HSE06 hybrid DFT run on BaY3F11 [Pmma, No. 51] finished: calculated bandgap energy = 7.74 eV
HSE06 hybrid DFT run on YTa3N6 [P2_1/m, No. 11] finished: calculated bandgap energy = 1.30 eV
HSE06 hybrid DFT run on MgTiNi2Bi2 [I-42d, No. 122] finished: calculated bandgap energy = 0.45 eV
HSE06 hybrid DFT run on BaSrGdNbO6 [P-1, No. 2] finished: calculated bandgap energy = 4.62 eV
HSE06 hybrid DFT run on Bi6Ti3RuO18 [P1, No. 1] finished: calculated bandgap energy = 0.54 eV
HSE06 hybrid DFT run on (H3O)K(HSO4)2 [P2_1/c, No. 14] finished: calculated bandgap energy = 7.54 eV
HSE06 hybrid DFT run on CaTeF6 [Fm-3m, No. 225] finished: calculated bandgap energy = 5.75 eV
HSE06 hybrid DFT run on Pu3HfO7 [Cmcm, No. 63] finished: calculated bandgap energy = 0.94 eV
r2SCAN meta-GGA run on V2CrNiIr2Al2 [P-4m2, No. 115] finished: calculated bandgap energy = 0.00 eV
HSE06 hybrid DFT run on SrBON [P21/c] finished: calculated bandgap energy = 4.77 eV
HSE06 hybrid DFT run on Gd5As2O10I [C2/m, No. 12] finished: calculated bandgap energy = 4.05 eV
GW (G0W0 from r2SCAN) run on KCoO2 [P4/nmm, No. 129] finished: calculated bandgap energy = 2.79 eV